Simulation summary

At the SCAN level, B1 silicon carbide shows a density of states within about 0.2 eV of the Fermi level of 0.113 states/eV per atom. At the MACE-MPA-0 (machine-learned potential) level, Ba$_{4}$HfO$_{12}$Zr$_{3}$ (space group Im$\bar{3}$m) shows a volume of 15.3 Å³ per atom. At the PBE level, FH$_{2}$In (space group P4/mmm) shows a volume of 15.7 Å³ per atom. At the PBE level, C$_{2}$VW (space group Pmm2) ((100)-plane biaxial strain: -0.75%) shows a lattice constant a of 2.786 Å, a lattice constant b of 2.859 Å, a lattice constant c of 4.943 Å, a density of 10.91 g/cm³, a mean distance to the nearest neighbour of 2.149 Å and a shortest distance from W to its first shell of neighbours of 2.169 Å. According to MACE-MPA-0+D3(BJ) (machine-learned potential), BST50 (BaSrTi$_{2}$O$_{6}$) (space group Cm) ((001)-plane biaxial strain: +1%) (remark: without LO-TO splitting) has a highest zone-center phonon of 745 cm⁻¹. At the rigid-ion Morse (force field) level, Ba$_{3}$O$_{9}$Sn$_{2}$Zr (space group P4/mmm) (at a pressure of 2 GPa) shows a volume of 14.1 Å³ per atom. According to LDA, GeS$_{2}$Sb$_{2}$Te$_{2}$ (space group Cm) (remark: doubtful: the gap is so narrow that the bands may be crossed or inverted) has a calculated smallest direct gap of 0.164 eV. According to r2SCAN, CrF$_{12}$PtRb$_{4}$ (space group R$\bar{3}$m) (constrained to the K$_{4}$CrPtF$_{12}$ lattice) has a largest spin moment on one atom of 1.627 μB.